First-principles data

Crystal & System & Method & Remark & Result \\
\hline
polar Pca2₁ Hf$_{0.5}$Zr$_{0.5}$O$_2$ containing Sr on 3.12% of cation sites together with compensating O-site vacancies on 1.56% of O sites & (111) thin film under -2% biaxial strain, one quasirandom Zr$_{16}$Hf$_{15}$SrO$_{63}$ supercell & r²SCAN+rVV10 & - & volume per cation site 32.99 Å³; mean displacement of the anions along the polar axis from the cubic fluorite positions 0.294 Å; mean biaxial stress (tension positive) -8.1 GPa \\
Sc-doped, O-deficient tetragonal ZrO$_2$ (P42/nmc) with Sc on 6.25% of cation sites and compensating vacancies on 1.56% of O sites & in-plane lattice fixed to the polar phase's (111) plane at +3% biaxial strain, most stable orientation of this phase, one Zr$_{30}$Sc$_2$O$_{63}$ special quasirandom structure & r²SCAN+rVV10 & the tetragonal cell is distorted, and is tetragonal only on average & volume per cation site 34.51 Å³; mean biaxial stress (tension positive) 4.3 GPa \\